Task: estimate the DFT (PBEsol) result for the band of the Hf-O stretch of OH bonded to Hf (the highest in wavenumber of 3 such; one mode per cell) at the reacting site after the step O-HfCl(OH)2* + H2O → O-Hf(OH)3* + HCl (earlier: HfCl4 binds at O-H and loses Cl as HCl, then H2O replaces the grafted group's Cl with OH, releasing HCl (twice)) on OH-terminated α-cristobalite SiO2(101) with 4.9 single Si-OH groups per nm² (1.6 nm² cell) (remark: such values missed their lab check in r2SCAN+rVV10; the product may have lower forms; less sure, as it couples to atoms that were held).
Answer: ν̃_harm 694 1/cm

Task: estimate the r²SCAN+rVV10 result for the band of the antisymmetric deformation of CH3 bonded to Si (2 modes per cell) at the reacting site after the step SiHMe3 → SiMe3* + H* on pristine Mo(110) (1.1 nm² cell) (remark: such values missed their lab check in r2SCAN+rVV10; the product may have lower forms).
Answer: ω_harm (intensity-weighted mean) 1440 1/cm and vibrational wavenumber in the harmonic approximation with hydrogen exchanged for deuterium 1041 1/cm

Task: estimate the r²SCAN+rVV10 result for the band of the O-H stretch of OH bonded to Ga (one mode per cell) at the reacting site before the step O-H* + O-SiMe2(NMe2)* → (O)2SiMe2* + HNMe2 (earlier: SiMe2(NMe2)2 binds at O-H and loses NMe2 as HNMe2) on amorphous InGaZnO4 with 6.9 OH per nm² (1.2 nm² cell) (remark: such values missed their lab check in r2SCAN+rVV10; one small patch, and a learned potential made the glass).
Answer: ν̃_harm 3785 1/cm, fundamental frequency in the Morse oscillator model 3598 1/cm and vibrational wavenumber in the harmonic approximation with hydrogen exchanged for deuterium 2755 1/cm

Q: What does r²SCAN+rVV10 give for a gain peak (mostly the antisymmetric Ge-H stretch of GeH2 bonded to Ge) in the infrared difference spectrum (after less before, reacting groups only, field normal to the surface, 20 cm-1 line width) of the step Ge2H6(g) → Ge2H5* + H* (at the two atoms of one dimer (bare Ge and bare Ge)) on clean Si(001)-(2×1) surface (2.4 nm² cell) (remark: the product may have lower forms)?
A: The ν̃_harm is 2138 1/cm.